Simulation summary

* a-InGaZnO₄ at a low density of 5.53 g/cm³, In atom (bonded to 6 O at 2.11 to 2.40 Å), defect-free quenched configuration #4: r²SCAN (remark: such values missed their lab check, which had only other elements; a learned potential made the glass) QCC C_Q for In-115 219 MHz, quadrupolar asymmetry parameter η_Q 0.64
* C (space group Fd-3m), interstitial N, charge 0, spin 1/2, about C2v symmetry, nucleus: C with 4 C at 1.50 to 1.55 Å, 2.22 Å from the atom with the most spin, mean of 4 alike: HSE06 ¹³C Fermi contact term a 37.8 MHz, b(¹³C) (where A∥ = a + 2b) 3.73 MHz, net spin within the atom's Voronoi cell 0.031 electrons, l = 0 projected spin population in the atom's PAW sphere 0.005 electrons, l = 1 component of the spin population in the atom's PAW sphere 0.016 electrons
* enol form of acetylacetone adsorbed on the clean MgO(100) surface, molecular adsorption, coverage 0.71 nm⁻²: r2SCAN+rVV10 (remark: at best metastable, as a reacted form is lower in r2SCAN+rVV10) adsorption energy (negative if bound) -0.96 eV
* InMe3 adsorbed on 4H-SiC(0001), with one OH on each top Si atom, molecular adsorption, coverage 1.02 nm⁻²: HSE06-D3//r2SCAN+rVV10 (remark: not checked against measurements; an idealized termination) adsorption energy (negative if bound) -0.70 eV
* unsupported 7-cation-layer (110) slab cleaved from ferroelectric o-Hf₀.₅Zr₀.₅O₂ (Pca21), P_s along c, interleaved Hf and Zr atomic layers, nothing adsorbed: HSE06 on r2SCAN+rVV10 geometries (remark: not checked against measurements; the k-mesh can miss a band edge) electron affinity (EA) from the bulk conduction band minimum, higher-vacuum-level face 1.25 eV, χ (bulk CBM, lower-E_vac side) 1.10 eV
* clean α-Al₂O₃(0001) surface, F atom (bonded to Al of the surface) of reacted CF2 (split into CF (on Al and O) and F (on Al)), areal coverage of 0.73 per square nanometer: r2SCAN on r2SCAN+rVV10 geometries (remark: other products may be lower) ground-state partial charge on F from Bader analysis -0.86 e, atoms-in-molecules (AIM) charge on F with the core vacancy present and its charge counted 0.01 e, core-hole-induced increase in the adsorbate's Bader electron count (overestimates CT) 0.13
* As_Si defect 1.6 Å beneath the Ni/Si-terminated (010) surface of NiSi, unit cell with b < a < c: r2SCAN+rVV10 on rescaled rev-vdW-DF2 geometries (remark: the same calculation in rev-vdW-DF2 missed its lab check on pure metals; metastable, as a structure with a displaced host atom lies lower) substitution energy of As for Si (As referenced to gas-phase AsH₃ minus 3/2 H₂, Si to solid Si) 0.05 eV, segregation energy ΔE_seg referenced to a like site 5.0 Å beneath the surface (negative values favour this site) -0.01 eV
* reaction Ru(acac)2(CO)2* + H* → Ru(acac)(CO)2* + Hacac* on Ru(10-15), Hacac: acetylacetone (enol), acac: acetylacetonate: harmonic transition-state theory on optB88-vdW//rev-vdW-DF2 (remark: the same calculation in rev-vdW-DF2 missed its lab check on barriers; a lower path, on which other bonds change too, may exist; only an estimate, as no saddle converged) log10 of the forward rate constant in site⁻¹ s⁻¹ at 200 °C and unit coverages 7.7, log10 of the forward rate constant in site⁻¹ s⁻¹ at 300 °C and unit coverages 8.8, log10 of the forward rate constant in site⁻¹ s⁻¹ at 400 °C and unit coverages 9.7, log10 of the reverse rate constant in s⁻¹ at 300 °C, per site at unit coverages -9.9
* a Si dangling bond (backed by two Ge and one O) near the interface of HfO2/SiO2 on Si0.75Ge0.25(001) strained to Si, 0.4 Å into the Si0.75Ge0.25 from interface 4, the lower (001) face of Si0.75Ge0.25 against SiO2, total charge 0, reaction: among the atoms of Si-Cl + H2O, a step that breaks Si-Cl and forms Si-O, Hf-Cl and Cl-H: RPBE (remark: one path at one site in one model; not checked against measurements) energy of the final configuration relative to an isolated uncharged passivated centre and one H₂O molecule in vacuum -0.05 eV
* Co/Si-terminated CoSi(100): SiCl₂OC(CH₃)(CHC(CH₃)(O))* -> SiClOC(CH₃)(CHC(CH₃)(O))* + Cl*: rev-vdW-DF2 (remark: not checked against measurements) ΔE of reaction with adsorbates at infinite separation 0.22 eV
* Cu (space group Fm3̄m), Ag on a lattice site (AgCu): PBEsol on r2SCAN geometries (remark: not checked against measurements) heat of solution of Ag from bulk silver 0.47 eV
* ordered Ge₀.₂₅Si₀.₇₅ (space group P4̄m2), Rh-on-Ge substitution (RhGe), chemically ordered alloy, growth conditions giving the lowest formation energy, Δμ(Rh) = -1.72 eV, Δμ(Ge) = 0 eV with respect to elemental Rh and Ge: r2SCAN with HSE06 band edges (remark: not checked against measurements) formation energy (charge +1, Fermi level at VBM) 1.68 eV, formation energy (charge 0, Fermi level at VBM) 2.18 eV, formation energy (charge -1, Fermi level at VBM) 2.98 eV, formation energy with the Fermi level at midgap 2.15 eV
* rutile GeO2 (space group P42/mnm), interstitial N: r²SCAN Bader charge of the N atom in charge state +1 -0.15 e, Bader charge of the N atom in charge state 0 -0.50 e, Bader charge of the N atom in charge state -1 -0.85 e
* Si-O bond breaking by H₂SO₄(aq) in SiO₂ modeled as a Si(OSiH₃)₃-OH cluster, 3 additional explicit water molecules, 1 M preassociated etchant, associative pathway: B3LYP-D4/C-PCM (remark: this method missed its lab check) Gibbs free energy increase at 25 °C between the two points that define the ωB97M-V barrier 69.6 kJ mol⁻¹
* monoclinic (P21/c) ZrO2 with Y on 12.5% of the cation sites, Ge on 6.25% of the cation sites and compensating vacancies on 3.12% of the O sites, stress-free, one quasi-random Zr26Y4Ge2O62 cell: HSE06 (remark: not checked against measurements) average high-frequency dielectric constant ε_∞ 4.31
* gas-phase dissociative ionization e⁻ + BH(NEtMe) → BH⁺ + NEtMe + 2 e⁻: CCSD(T)//ωB97X-D3(BJ) (remark: not checked against measurements) thermochemical threshold E_th(0 K) 14.30 eV